formula  space group  system  functional  remark  result
Ruddlesden–Popper (RP) compound Ba2HfO4  -  (001) epilayer, biaxial strain -2%, SG I4/mmm, ideal R-P axes, a ≤ b  PBEsol  the same calculation in PBEsol on the r2SCAN+rVV10 structure missed its lab check  aa component of the electronic dielectric tensor 4.45; ion-clamped dielectric constant along b 4.45; ε_∞ (E ∥ c) 4.52
c-In2O3  -  Li_i defect, defect charge +1, concentration 1e20 cm⁻³, carrier-phonon scattering not included  PBEsol (partly with r²SCAN force constants) + T-matrix and Boltzmann transport  the same calculation in r2SCAN missed its lab check on dopants that give free carriers; the defect's scattering is probably a little low  lattice thermal conductivity κ_L at room temperature with the defect modeled as a massless force-constant perturbation 12.0 W/(m K)
InGaZnO4  P2/m  vacancy of In, Ga and Zn ordered in rows, charge 0, spin 1/2, on the In site with 6 O at a mean 2.19 Å, about C1 symmetry, nucleus: O with 1 Ga at 1.87 Å and 2 Zn at 1.95 to 1.97 Å, 3.55 Å from the atom with the most spin  HSE06  the state is in doubt  integrated p spin density inside the atomic PAW sphere 0.011 electrons
Al3Sc  Pm-3m  V_Al–H complex, H coordinated by 1 Al and 2 Sc  r²SCAN  -  net Bader charge of hydrogen -0.79 e; QTAIM atomic basin volume of H 8.5 Å^3
HfAl  Cmcm  Al on Hf's site  r²SCAN + dilute-defect thermodynamics  not checked against measurements  E_f^eff (300 °C, stoichiometric) 1.34 eV; E_f^eff (300 °C, 0.2 at.% excess Al) 0.00 eV; E_f^eff (300 °C, 0.2 at.% excess Hf) 2.68 eV
the gas-phase dissociative ionization e⁻ + Co(MeCp)2 → Co(MeCp) + MeCp⁺ + 2 e⁻  -  -  ωB97M-V//ωB97X-D3(BJ)  not checked against measurements; a ground state's spin is unsure  thermochemical onset at 0 K 11.60 eV
reaction Ni(tmeda)Cl2(g) + 4 SiH3Cl(g) → NiSi(s) + tmeda(g) + 3 SiCl2(g) + 6 H2(g)  -  tmeda: tetramethylethylenediamine  CCSD(T) with measured sublimation enthalpies and rev-vdW-DF2's formation energy of the solid  -  reaction enthalpy at 298 K 3.10 eV
Sr + Ir system (two neutral atoms in free space)  -  lowest electronic state found, head-on collision, vs. center-of-mass energy  scalar-relativistic LDA  not checked against measurements; lacks spin-orbit coupling, which matters here  distance of closest approach at 1 eV 1.741 Å; distance of closest approach at 3 eV 1.687 Å; distance of closest approach at 10 eV 1.567 Å; distance of closest approach at 30 eV 1.397 Å; distance of closest approach at 100 eV 1.166 Å
Os  P6_3/mmc  vacancy-mediated migration of silicon, Os-site substitutional–vacancy pair, vacancy also on the Os site  r²SCAN  -  Bader atomic charge of silicon in the transition-state configuration 1.05 e; magnetic moment of Si at the transition state 0.0 Bohr magnetons; defect relaxation volume in the saddle-point configuration -2.9 Å^3; nearest silicon-osmium distance at the transition state 2.33 Å
4H-SiC  -  S_C defect, 4H polytype, C(h) site, q = +2, no phonon-carrier scattering, defect concentration 1×10²⁰ cm⁻³, directionally averaged  r²SCAN + T-matrix and Boltzmann transport  this method missed its lab check on dopants that give free carriers  lattice thermal conductivity at room temperature with defect scattering from the mass difference only 342 W/(m K)
bare Ir(111) surface  -  reaction SiMe3(NMe2) → C5H14NSi* + H* (by C-H scission; SiMe3(NMe2) = (dimethylamino)trimethylsilane), A = 1.02 nm², P = 10 Pa  transition-state theory on r²SCAN+rVV10  this method missed its lab check on sticking probabilities  Arrhenius activation energy of the reaction from the adsorbed state at 250 °C 0.28 eV; log10 of the prefactor of the reaction from the adsorbed state in s⁻¹ at 250 °C 11.6; decadic logarithm of the rate coefficient in s⁻¹ for reaction out of the adsorbed state at 250 °C 8.9; log10 of the backward rate constant (s⁻¹) at 250 °C 4.9; log10 of the probability of reaction per gas-surface collision at 250 °C 0.0
gaseous ZrH2(SH)  -  name: dihydrido(sulfanyl)zirconium  ωB97M-V//ωB97X-D3(BJ)  not checked against measurements  EA_ad (rearranged anion structure) 3.13 eV